Calculated properties

When Pt$_{3}$S$_{3}$Se$_{2}$Te (space group No. 156) is calculated with HSE06+D3(BJ), the electronic DOS in a window of about ±0.2 eV centered on the Fermi energy is 0.351 states/eV per atom.